{"compound": "Cs8SeCl5Br2", "space_group": "C2/m", "system": "short dopant–dopant distance", "method": "HSE12s", "computed maximum bandgap in the neighbourhood of the Fermi energy [eV]": 2.391, "computed highest occupied to lowest unoccupied eigenvalue gap [eV]": 1.403, "total spin magnetic moment of the cell [Bohr magnetons]": 2, "largest on-site spin moment [Bohr magnetons]": 0.880}
{"compound": "MgCu2O3", "space_group": "Pmmn", "system": "F_O center (5-fold site), 16.7% F doping", "method": "PBEsol", "density of states within about 0.4 eV of the Fermi energy [states/eV per atom]": 0.458}
{"compound": "2H-MoSe2", "space_group": "P63/mmc", "system": "Ni substituting for Mo, 1 in 8", "method": "M06", "remark": "doubtful", "computed maximum bandgap in the neighbourhood of the Fermi energy [eV]": 0.775, "computed highest occupied to lowest unoccupied eigenvalue gap [eV]": 0.775, "lab value": "MoSe2 (P63/mmc): band gap 1.1 eV (n-type)"}
{"compound": "Al4As3Sb", "space_group": "Pm", "method": "HSE06", "computed band-gap energy [eV]": 1.60}